Calculated properties

## InTi4N3 (P63/mmc)
r2SCAN results
net spin moment: 0.0 μB per atom

## Ti2Ta2C3 (C2/m), (001) surface
the study of adsorption in HSE06+D4 (starting from r2SCAN's structures) results
E_ads of CO (HSE06+D4): -2.36 eV

## TiMoS3 (P2_1/m), (001) face, slab: large
RPBE results
RPBE-calculated oxygen adsorption energy ΔE_O*: -2.25 eV

## Cs3Au2 (Pnma), (100) face
RPBE results
remark: relaxed again to a c axis 9% longer than its try's
RPBE-calculated hydrogen adsorption energy ΔE_H*: -0.07 eV

## WO3 (P2_1/c)
r2SCAN results
shear modulus G: 48 GPa
elastic modulus (E): 108 GPa

## AgIn3As2S2 (P-4m2)
DD-RSH-CAM with spin-orbit coupling results
calculated bandgap: 0.8 eV

## orthorhombic CaTiO3 (Pnma), neutral vacancy on the O sublattice
r2SCAN with the RPA's correction results
vacancy formation energy for the most electronegative species with RPA correction: 5.83 eV

## CaCuO2 (P4/mmm)
r2SCAN+rVV10 results
largest atomic magnetic moment: 0.47 μB
volume magnetization μ0M: 0.00 T
energy change from FM to the most stable non-FM ordering: -39 meV per magnetic atom
measured: ordered moment 0.51 μB (for Cu)

## Zn7Ni8CrO16 (C2/m)
r2SCAN+U results
calculated density: 6.74 g cm⁻³
E_compound − E_competing phases: 111 meV atom⁻¹

## pilsenite (Bi4Te3), (10-14) face
r2SCAN+rVV10 results
workfunction: 4.4 eV

## Nb3Ge (P4_2/n)
r2SCAN+rVV10 results
net spin moment: 0.0 μB per atom

## Dy3In5O12 (Ia-3d)
HSE06+D3 results
formation enthalpy: -2.4 eV atom⁻¹

## Ta3GaC2 (P6_3/mmc)
r2SCANh results
calculated density: 13.50 g cm⁻³
E_compound − E_competing phases: -11 meV atom⁻¹

## Ba2Hf7O16 (R-3)
r2SCAN+rVV10 results
formation enthalpy: -3.8 eV atom⁻¹

## ordered Sc0.125Al0.875N (Cm)
G0W0@r2SCAN results
calculated Eg (G0W0): 5.98 eV

## Cs2Na2As (R-3m)
r2SCAN+rVV10 results
formation enthalpy: -0.4 eV atom⁻¹

## wurtsalt ZnZrN2
DD-RSH-CAM with spin-orbit coupling results
offset of the lowest direct gap above the band gap calculated with DD-RSH-CAM: 0.66 eV

## Ag3Cd2F7 (Cmc2_1)
DD-r2SCANH with spin-orbit coupling results
calculated bandgap: 4.1 eV

## NaZnGe (P2_1/c)
r2SCAN results
net spin moment: 0.0 μB per atom

## Sr4Ti3O10 (I4/mmm), interstitial Co atom
the study of a defect (r2SCAN, against HSE06's band edges) results
ΔEf of the defect at midgap under optimal growth conditions for its formation: 1.43 eV
interstitial formation energy at mid-gap (elemental reference): 1.43 eV

## Mg3Hg12RuSe16 (Cm)
r2SCAN+rVV10 results
calculated density: 7.20 g cm⁻³
E_compound − E_competing phases: 114 meV atom⁻¹
cohesive energy per atom: 2.40 eV atom⁻¹
DOS at the Fermi level: 0.07 per eV per atom

## CuPt-ordered In0.5Ga0.5P
r2SCAN+rVV10 results
ECS flatness: 1

## Y3HfN4 (Cmmm)
r2SCAN results
formation enthalpy: -2.0 eV atom⁻¹

## Ca2Au3 (Immm), (011) face
r2SCAN results
workfunction: 3.5 eV